Calculated properties

Compound, Space group, System, Functional, Size of cubic forces relative to harmonic forces in per cent for classical thermal motion, Percent of heat-carrying phonon scattering due to four-phonon processes, Wigner coherence term as a percentage of total κ_L
black sodalite (Na4Al3Si3O12), -, at a temperature of 300 K, r2SCAN, 15, 12, 14
GdP5, P21/m, at 600 K, r2SCAN, 23, 7, 4
KLuS2, R-3m, at a temperature of 600 K, r2SCAN, 28, 13, 5
AuGaSe2, Cc, at a temperature of 300 K, r²SCAN+rVV10, 20, 27, 7
ordered Sr0.5Ca0.5Te0.5Se0.5, R3m, at a temperature of 600 K, r²SCAN+rVV10, 27, 17, 5
ordered Sr0.75Ca0.25Se, Cmmm, at a temperature of 300 K, r²SCAN+rVV10, 18, 12, 2
CuMoO4, P-1, at a temperature of 600 K, r2SCAN, 21, 27, 19
Gd2MoO6, C2/c, at 300 K, r2SCAN, 14, 5, 20